Simulation summary

Compound, Case, Functional, Remark, Pseudocubic short-axis length [Å], Middle pseudocubic lattice parameter [Å], Largest pseudocubic lattice parameter [Å]
monoclinic P21/c ZrO₂ co-doped with Ca (6.25%) and Mo (6.25%) on the cation sublattice, "σ = 0, single SQS configuration, Zr₂₈Ca₂Mo₂O₆₄", PBEsol, not checked against measurements, 5.129, 5.216, 5.290
"antipolar Pbca HfO₂:Sr (Sr on 6.25% of cation sites, compensating O vacancies on 3.12% of O sites), adjacent cation planes normal to c of the polar phase filled with dopant in turn", "Hf₃₀Sr₂O₆₂ supercell, zero stress", r²SCAN, not checked against measurements, 5.030, 5.115, 5.247
polar orthorhombic (Pca21) HfO2 with La on 12.5% of the cation sites and compensating vacancies on 3.12% of the O sites, "clamped to the polar phase's (001) plane at -2% biaxial strain, in its own lowest orientation, one quasi-random Hf28La4O62 cell", LDA, not checked against measurements, 4.948, 5.107, 5.258
antipolar orthorhombic (Pbca) HfO2 with Al on 12.5% of the cation sites and Mo on 6.25% of the cation sites, "stress-free, one quasi-random Hf26Al4Mo2O64 cell", LDA, not checked against measurements, 4.903, 4.958, 5.128
"C-substituted t-phase ZrO₂ (space group P42/nmc), 3.12% of anion sites C, 3.12% of O sites vacant for charge compensation", "Zr₃₂C₂O₆₀ supercell, zero stress", r²SCAN, not checked against measurements, 5.107, 5.113, 5.179
antipolar orthorhombic (Pbca) ZrO2 with S on 3.12% of the anion sites, "Zr₃₂O₆₂S₂ supercell, zero stress", r²SCAN, not checked against measurements, 5.073, 5.124, 5.311
polar orthorhombic (Pca21) Hf0.5Zr0.5O2 with N on 3.12% of the anion sites and compensating vacancies on 1.56% of the O sites, "clamped to the polar phase's (111) plane at +2% biaxial strain, in its own lowest orientation, one quasi-random Hf16Zr16O61N2 cell", PBEsol, not checked against measurements, 5.078, 5.101, 5.293
Ti-doped Pbcn HfO₂ (6.25 cat.% Ti), "on a (001) polar-phase template at 0% epitaxial strain, in its own energetically favored orientation, one Hf₃₀Ti₂O₆₄ quasirandom configuration", r²SCAN+rVV10, not checked against measurements, 4.999, 5.222, 5.597
antipolar orthorhombic (Pbca) Hf0.5Zr0.5O2 with Ge on 6.25% of the cation sites and Ce on 6.25% of the cation sites, "stress-free, one quasi-random Hf14Zr14Ge2Ce2O64 cell", LDA, not checked against measurements, 4.986, 5.028, 5.186
Mg/Mo co-doped orthorhombic Pbcn HfO₂ with 6.25% Mg and 6.25% Mo on the cation sites, "σ = 0, single SQS configuration, Hf₂₈Mg₂Mo₂O₆₄", r²SCAN, not checked against measurements, 4.880, 5.203, 5.736
"HfO₂ + 3.12 at.% Ca + 3.12 at.% Mo (cation basis), orthorhombic Pbca, antipolar", "σ = 0, single SQS configuration, Hf₃₀CaMoO₆₄", PBEsol, not checked against measurements, 4.994, 5.052, 5.219
"Ba+Nb co-substituted Hf₀.₅Zr₀.₅O₂ with the tetragonal P42/nmc structure (cation-site fractions: 6.25% Ba, 12.5% Nb)", "σ = 0, single SQS configuration, Hf₁₃Zr₁₃Nb₄Ba₂O₆₄", r²SCAN+rVV10, "not checked against measurements; the tetragonal cell is distorted, and is tetragonal only on average", 5.120, 5.124, 5.313
polar orthorhombic (Pca21) Hf0.5Zr0.5O2 with Mg on 6.25% of the cation sites and compensating vacancies on 3.12% of the O sites, "clamped to the polar phase's (111) plane at 0% biaxial strain, in its own lowest orientation, one quasi-random Hf15Zr15Mg2O62 cell", r²SCAN+rVV10, not checked against measurements, 5.051, 5.064, 5.229
Ce-doped polar orthorhombic ZrO₂ (Pca2₁) with Ce on 12.5% of cation sites, "on a (001) polar-phase template at 0% epitaxial strain, in its own energetically favored orientation, one Zr₂₈Ce₄O₆₄ quasirandom configuration", r²SCAN+rVV10, not checked against measurements, 5.112, 5.141, 5.307
antipolar orthorhombic (Pbca) HfO2 with Ti on 12.5% of the cation sites, "clamped to the polar phase's (001) plane at -2% biaxial strain, in its own lowest orientation, one quasi-random Hf28Ti4O64 cell", LDA, not checked against measurements, 4.838, 5.053, 5.147
monoclinic P21/c Hf₀.₅Zr₀.₅O₂ co-doped with Ba (3.12%) and Ta (6.25%) on the cation sublattice, "σ = 0, single SQS configuration, Zr₁₅Hf₁₄Ta₂BaO₆₄", HSE06, not checked against measurements, 5.156, 5.202, 5.322